r2SCAN on HSE06 geometries run on hexagonal La2O3 (space group P-3m1), Al on La's site next to Al on La's site, charge +1, spin 1/2, about C1 symmetry, nucleus: O with 4 La at 2.37 to 2.48 Å, 2.96 Å from the atom with the most spin finished: nuclear quadrupole coupling constant of ¹⁷O = -0.83 MHz, net unpaired spin inside the atomic Voronoi polyhedron = 0.035 electrons
DD-r2SCAN run on bixbyite diindium trioxide (space group Ia-3), substitutional manganese on the indium site, In site with 6 O ligands, mean bond length 2.19 Å, net spin moment 3 μB when the charge is +1 and 4 μB when it is 0, metastable geometry at charge +1 (remark: the host also self-traps holes; such values missed their lab check) finished: Eem for hole capture at q = 0 (vertical, if radiative) = 0.62 eV, E_abs for hole photoemission to the valence band from q = +1 (vertical) = 3.26 eV
HISS + transition-state theory with a kT/h prefactor run on dangling bond on a Ge atom back-bonded to two Ge and one Si, near the interface between SiO2 and unstrained Si0.25Ge0.75(001), 0.5 Å into the Si0.25Ge0.75 from interface 2, total charge 0, reaction: Ge-H → bare Ge + H on a nearby anion (remark: one path at one site in one model; the same calculation in HSE06 missed its lab check) finished: log10 kf (kf in s⁻¹, ZPE-corrected) at 125 °C = -24.7, log10 kf (kf in s⁻¹, ZPE-corrected) at 400 °C = -9.1, common logarithm of the zero-point-corrected back-reaction rate in s⁻¹ at 125 °C = 0.6, common logarithm of the zero-point-corrected back-reaction rate in s⁻¹ at 400 °C = 5.8
r2SCAN+rVV10 on rescaled rev-vdW-DF2 geometries run on inward diffusion of O at the Mo/Si-terminated tetragonal MoSi2(110) surface, the most weakly bound atom of an adsorbed layer of 9.3 O atoms/nm² (5 per cell), with the others left on the surface, from its most stable site up to 2.15 Å deep to that 2.15 to 4.3 Å deep (remark: not checked against measurements; metastable, as a structure with a displaced host atom lies lower; the saddle leads to a state with a displaced host atom; not the effective barrier, as the route passes a lower minimum that would trap the atom) finished: saddle-point energy relative to the initial site, ZPE not included = 2.88 eV